compound	symmetry	system	theory	result
ordered CdTe0.75Se0.25	P-43m	H interstitial	r2SCAN+rVV10 with HSE06 band edges	transition level above valence band (+1/-1) 1.27 eV; transition level below conduction band (+1/-1) 0.17 eV
ordered Mg0.5Cd0.5Se	R3m	Mg-site Al, at the chemical potential limit most favorable to the defect	r2SCAN+rVV10 with HSE06 band edges	formation energy with Fermi level in mid gap -0.33 eV